According to optB88-vdW//rev-vdW-DF2, the loss of one H atom from adsorbed CH4 to the Cu(111) surface, leaving CH3* and H* (remark: not checked against measurements) has a reaction energy (each species adsorbed separately) of 0.86 eV. At the optB88-vdW//rev-vdW-DF2 level, the reaction Ni(iPr-amd)2* → Ni(iPr-amd)* + iPr-amd* on Ni-terminated δ-Ni2Si(100) (axes b < a < c) (iPr-amd: N,N'-diisopropylacetamidinate) (remark: this method puts whole depositions too far uphill) shows a reaction energy (each species adsorbed separately) of -1.70 eV. According to rev-vdW-DF2//r2SCAN+rVV10, the reaction [C2H6N]* + Mo(PhEt)2 → [C2H6N]Mo(PhEt)* + PhEt (Mo(PhEt)2 = bis(ethylbenzene)molybdenum) at a full inhibitor layer of bis(dimethylamino)dimethylsilane (bound by SiMe2(NMe2)2 → SiC4H12N* + C2H6N*; 1.1 per nm²), less one molecule per cell, on bare TiN(100) slab (in-plane cell area 1.78 nm²) (remark: not checked against measurements; a structure isn't fully relaxed; the separated products may be too high) has a reaction energy (from the separated reactants to the separated products) of -0.55 eV. At the r2SCAN+rVV10//rev-vdW-DF2 level, the elementary step hfac* + HCOOH* → H(hfac)* + HCOO* over Rh(111) (Hhfac: hexafluoroacetylacetone (enol), hfac: hexafluoroacetylacetonate) (remark: not checked against measurements; the slab's lower magnetic state isn't used) shows a reaction energy (each species adsorbed separately) of -0.65 eV. At the r2SCAN+rVV10//rev-vdW-DF2 level, the reaction Mo(CH2CHCH2)Cp(CO)2* + O* → Mo(cyclo[CCHCHCHCH])(CH2CHCH2)(CO)2* + OH* on Mo(321) (remark: this method puts whole depositions too far uphill) shows a reaction energy (each species adsorbed separately) of -0.28 eV. At the r2SCAN+rVV10 level, the reaction O-Hf(C5H5)(NMe2)2* → O-HfH(C5H5)(NMe2)* + MeN=CH2 (β-hydride elimination; following O-H* + HfCp(NMe2)3 → O-Hf(C5H5)(NMe2)2* + HNMe2; the grafted Hf is bonded to one O of the surface) on α-cristobalite SiO2(101) with 4.9 single silanols per nm² (1.63 nm² cell) (remark: not checked against measurements) shows a reaction energy (to the separated products) of 2.43 eV, a reaction energy (to the separated products, at the best site found) of 2.38 eV, a reaction energy (to the adsorbed products, before desorption) of 1.73 eV and a desorption energy of the gaseous product of 0.69 eV. According to RPBE//rev-vdW-DF2, the reaction Ir(EtCp)(CO)2* + O* → Ir(EtCp)(CO)* + CO2* on Ir(111) (remark: this method puts whole depositions too far uphill) has a reaction energy (each species adsorbed separately) of -0.82 eV. According to optB88-vdW//r2SCAN+rVV10, the reaction RuO4 → RuO3* + O* at a full inhibitor layer of (dimethylamino)trimethylsilane (bound by SiMe3(NMe2) → SiC5H14N* + ½ H2; 1.9 per nm²), less one molecule per cell, on clean ruthenium (0001) surface (in-plane cell area 1.57 nm²) (remark: not checked against measurements; its electronic state is in doubt) has a reaction energy (from the separated reactants to the adsorbed products) of -5.04 eV. At the HSE06-D3(BJ)//r2SCAN+rVV10 level, the reaction O-[C3H9Si]* + Hf(MeCp)2Me(OMe) → O-Hf(MeCp)2(OMe)* + [C3H9Si]Me (Hf(MeCp)2Me(OMe) = methoxo(methyl)bis(methylcyclopentadienyl)hafnium) at a full inhibitor layer of (dimethylamino)trimethylsilane (bound by SiMe3(NMe2) + H* → SiC3H9* + C2H7N; 2.5 per nm²), less one molecule per cell, on amorphous HfO2 with 6.7 OH per 100 Å² of surface (in-plane cell area 1.19 nm²) (remark: not checked against measurements; one patch of a glass that a learned potential made) shows a reaction energy (from the separated reactants to the adsorbed products) of -1.74 eV and a reaction energy (from the separated reactants to the separated products) of -1.04 eV. According to r2SCAN on r2SCAN+rVV10 geometries, the reaction Si-O + H2 → Si-H + H-O of one molecule with one Si-O bond in OSG (SiCOH) with one methyl group per Si atom (modeled as Si22C22O33H66) (single site chosen for low product energy, bond length: 1.63 Å, attacked Si coordination: 3 O + 1 C, leaving O coordination: 2 Si, bond angle at that O: 135°) (remark: the same calculation in r2SCAN+rVV10 missed its lab check on reaction energies; the glass is a bond-switching model) has a reaction energy (from the free gas and the empty glass, negative if favourable) of 0.88 eV. At the r2SCAN+rVV10//rev-vdW-DF2 level, AlH(CH3)2* + TiBr4* -> AlH(CH3)2Br* + TiBr3* on γ-TiAl(110) with Al termination (remark: this method puts whole depositions too far uphill; a bond is so stretched that an adsorbate may be little more than its pieces; the energy of spin polarization is rev-vdW-DF2's; the slab's lower magnetic state isn't used) shows a reaction energy (each species adsorbed separately) of 0.18 eV. At the HSE06-D3(BJ)//r2SCAN+rVV10 level, the etch step (*Si)SiF3 + H(g) → *Si• + SiHF3(g) (H• breaking the last Si-Si back bond) on Si(111), with one H on each top Si atom (1.15 nm² cell) (remark: not checked against measurements) shows a reaction energy (from the separated reactants to the separated products) of -0.89 eV, a reaction energy (from the separated reactants to the adsorbed products, before desorption) of -1.17 eV and a desorption energy of the gaseous product of 0.28 eV. According to r2SCAN+rVV10, the reaction benzotriazole → C6H4N3* + H* (by N-H scission) on amorphous Al2O3 with 7.2 OH per 100 Å² of surface (in-plane cell area 1.11 nm²) (remark: not checked against measurements; one patch of a glass that a learned potential made; other bonds change too; the slab has a lower form) has a reaction energy (from the separated reactants to the adsorbed products) of -1.11 eV. According to rev-vdW-DF2, the elementary step RuH2(PF3)* → RuH2* + PF3* on the Ru/Si-terminated (110) surface of RuSi in the CsCl structure type (remark: this method puts whole depositions too far uphill) has a reaction energy (each species adsorbed separately) of 0.16 eV. According to RPBE//rev-vdW-DF2, the surface reaction TaBr5* + SiCl3* ⟶ TaBr4* + SiBrCl3* on the Si-terminated TaSi2(10-12) slab (remark: this method puts whole depositions too far uphill) has a reaction energy (each species adsorbed separately) of -0.12 eV. According to r2SCAN+rVV10, the reaction Ta(NMe2)5 → Ta(NMe2)4* + NMe2* (Ta(NMe2)5 = pentakis(dimethylamido)tantalum) at a full inhibitor layer of butanethiol (bound by BuSH → C4H9* + S* + ½ H2; 2.7 per nm²), less one molecule per cell, on clean tungsten (110) surface (in-plane cell area 1.48 nm²) (remark: not checked against measurements; a product has no bond to the surface, and might desorb; the inhibitors move aside, over an unknown barrier) has a reaction energy (from the separated reactants to the adsorbed products) of -0.66 eV.